DFT results

## GaAlN2 (P3m1), (11-20) surface, 7.9 Å film
PBEsol results
specific surface energy: 2.14 J/m^2

## Al2InP2As(11-20) surface (P3m1), 8.0 Å film
MACE-MPA-0 (machine-learned potential) results
specific surface energy: 0.62 J/m^2

## Ru2NiCu intermetallic (R-3m), (11-20) face, 7.8 Å film
PBE results
remark: doubtful: it includes the strain energy of another functional's geometry
specific surface energy: 2.31 J/m^2

## Ti2GeSi3 (C2), (100) surface, 6.4 Å film
vdW-DF-C09 results
remark: doubtful: it includes the strain energy of another functional's geometry
specific surface energy: 2.15 J/m^2

## silver copper gallium oxide (AgCuGa2O4) (P-6m2), (11-20) face, 7.5 Å film
SCAN results
remark: doubtful: it includes the strain energy of another functional's geometry
specific surface energy: 1.20 J/m^2

## CsCl-type AlNi(110) surface, 10.2 Å film
PBE results
specific surface energy: 1.59 J/m^2

## Cr2NCl(11-20) surface (P3m1), 9.4 Å film
PBE results
remark: doubtful: it includes the strain energy of another functional's geometry
specific surface energy: 0.61 J/m^2

## titanium iridium oxide (TiIrO4) (Cmmm), (010) face, 12.9 Å film
PBE results
remark: doubtful: it includes the strain energy of another functional's geometry
specific surface energy: 0.81 J/m^2

## NbTaCN(11-20) surface (R3m), 6.3 Å film
PBE results
specific surface energy: 2.69 J/m^2

## Ga3AlN3P (Cm), (010) surface, 8.3 Å film
LDA results
remark: doubtful: it includes the strain energy of another functional's geometry
specific surface energy: 1.02 J/m^2

## PdNi2 (P-3m1), (11-20) surface, 6.5 Å film
PET-OMat-S (machine-learned potential) results
specific surface energy: 1.86 J/m^2

## barium zinc oxide (Ba2ZnO3) (C2/c), (001) face, 6.2 Å film
PBEsol results
specific surface energy: 0.79 J/m^2

## W(111) surface (Im-3m), 21.1 Å film
AM05 results
remark: doubtful: it includes the strain energy of another functional's geometry
specific surface energy: 3.87 J/m^2
experiment: W (Im-3m): mean surface energy 2.8 J/m² (crystal-vapor)

## ZrTa2C3 (P21/m), (100) surface, 11.1 Å film
r2SCAN+D3(BJ)-ATM results
remark: doubtful: it includes the strain energy of another functional's geometry
specific surface energy: 3.58 J/m^2

## TiCu intermetallic (Pnma), (100) face, 5.2 Å film
PBE results
specific surface energy: 1.76 J/m^2

## rubidium gold bromide (RbAuBr3) (C2/m), (010) face, 14.9 Å film
PBEsol+D3 results
remark: doubtful: it includes the strain energy of another functional's geometry
specific surface energy: 0.31 J/m^2